Calculated properties

Calculations on RbMn2F7 (Cmmm, #65) with PBE+U yield a cell volume per atom of 15.2 Å³/atom.